r2SCAN+rVV10 gives AlEt3 adsorbed on amorphous SiO2 with 4.1 Si-CH3 per nm² (intact molecule, surface coverage 0.69 nm^-2) (remark: one small patch, and a learned potential made the glass; at best metastable, as a reacted form is lower in r2SCAN+rVV10) a surface deformation energy of 0.14 eV, an adsorbate deformation energy of 0.31 eV, an interaction energy (E_int) of the distorted fragments, adsorbate and surface of -1.44 eV and a dispersion component of the adsorption energy from the nonlocal correlation functional of -0.48 eV.